{"compound": "InZn₂Pd₂", "space_group": "P4/mbm", "method": "r²SCAN", "real part of the dielectric constant at a wavelength of 633 nm": -10, "imaginary part of the relative permittivity at 633 nm": 19}
{"compound": "Pd₆Ca₂P₃", "space_group": "P-62m", "method": "r²SCAN", "real part of the dielectric constant at a wavelength of 633 nm": -0.28, "imaginary part of the relative permittivity at 633 nm": 18}
{"compound": "RhNiNb", "space_group": "Amm2", "method": "r²SCAN", "real part of the dielectric constant at a wavelength of 633 nm": 9.4, "imaginary part of the relative permittivity at 633 nm": 32}
{"compound": "Pd₃IrLa₂Si₄", "space_group": "P-4m2", "method": "r²SCAN", "real part of the dielectric constant at a wavelength of 633 nm": -1.8, "imaginary part of the relative permittivity at 633 nm": 15}
{"compound": "ZrGaS", "space_group": "P4/nmm", "method": "r²SCAN", "real part of the dielectric constant at a wavelength of 633 nm": 5.3, "imaginary part of the relative permittivity at 633 nm": 14}
{"compound": "In₇Pt₂Y", "space_group": "I4/mmm", "method": "r²SCAN", "real part of the dielectric constant at a wavelength of 633 nm": -6.2, "imaginary part of the relative permittivity at 633 nm": 20}
{"compound": "Zn₃Pt₄Ba₂Ge", "space_group": "P-4m2", "method": "r²SCAN", "real part of the dielectric constant at a wavelength of 633 nm": -7.4, "imaginary part of the relative permittivity at 633 nm": 16}
{"compound": "Sc₄AuN₃", "space_group": "P6₃/mmc", "method": "r²SCAN", "real part of the dielectric constant at a wavelength of 633 nm": -0.86, "imaginary part of the relative permittivity at 633 nm": 5.8}
{"compound": "InZn₂Ir₂NiZr₃", "space_group": "Amm2", "method": "r²SCAN", "real part of the dielectric constant at a wavelength of 633 nm": 5.6, "imaginary part of the relative permittivity at 633 nm": 24}
{"compound": "Y4Au3In", "space_group": "P4/mmm", "method": "r²SCAN", "real part of the dielectric constant at a wavelength of 633 nm": -0.64, "imaginary part of the relative permittivity at 633 nm": 11}
{"compound": "Pd6PtCu", "space_group": "P4/mmm", "method": "r²SCAN", "real part of the dielectric constant at a wavelength of 633 nm": -17, "imaginary part of the relative permittivity at 633 nm": 19}
{"compound": "Tl₂Cs₃Br₇", "space_group": "I4/mmm", "method": "r²SCAN+rVV10", "real part of the dielectric constant at a wavelength of 633 nm": 3.6, "imaginary part of the relative permittivity at 633 nm": 0.65}
{"compound": "Zn₃CuCa₂Ge₄", "space_group": "P-4m2", "method": "r²SCAN", "real part of the dielectric constant at a wavelength of 633 nm": 5.0, "imaginary part of the relative permittivity at 633 nm": 18}
{"compound": "Hf2Pd2Zn3", "space_group": "C2/m", "method": "r²SCAN", "real part of the dielectric constant at a wavelength of 633 nm": -5.7, "imaginary part of the relative permittivity at 633 nm": 17}
{"compound": "Au₂PdMg", "space_group": "P4/mmm", "method": "r²SCAN", "real part of the dielectric constant at a wavelength of 633 nm": -13, "imaginary part of the relative permittivity at 633 nm": 16}
{"compound": "In (indium)", "space_group": "R-3m", "method": "r²SCAN", "real part of the dielectric constant at a wavelength of 633 nm": -24, "imaginary part of the relative permittivity at 633 nm": 36}
{"compound": "PtRh₂La₆N", "space_group": "R3", "method": "r²SCAN", "real part of the dielectric constant at a wavelength of 633 nm": 1.3, "imaginary part of the relative permittivity at 633 nm": 14}
{"compound": "AlCuRu₂Sc₄", "space_group": "R-3m", "method": "r²SCAN", "real part of the dielectric constant at a wavelength of 633 nm": 5.6, "imaginary part of the relative permittivity at 633 nm": 12}
{"compound": "ZnCu₃Pt₄", "space_group": "I4/mmm", "method": "r²SCAN", "real part of the dielectric constant at a wavelength of 633 nm": -9.5, "imaginary part of the relative permittivity at 633 nm": 15}
{"compound": "Ca2Au3Ge", "space_group": "Pmm2", "method": "r²SCAN", "real part of the dielectric constant at a wavelength of 633 nm": -0.50, "imaginary part of the relative permittivity at 633 nm": 10}
{"compound": "PdTi₄C₂", "space_group": "Cmcm", "method": "r²SCAN", "real part of the dielectric constant at a wavelength of 633 nm": 2.3, "imaginary part of the relative permittivity at 633 nm": 15}
{"compound": "Rh₆HfY₅", "space_group": "Immm", "method": "r²SCAN", "real part of the dielectric constant at a wavelength of 633 nm": -3.8, "imaginary part of the relative permittivity at 633 nm": 10}
{"compound": "GaZn₅Ni₆", "space_group": "P2/m", "method": "r²SCAN", "real part of the dielectric constant at a wavelength of 633 nm": -8.8, "imaginary part of the relative permittivity at 633 nm": 14}
{"compound": "Al₃Pd₄Ge", "space_group": "R3", "method": "r²SCAN", "real part of the dielectric constant at a wavelength of 633 nm": 3.0, "imaginary part of the relative permittivity at 633 nm": 29}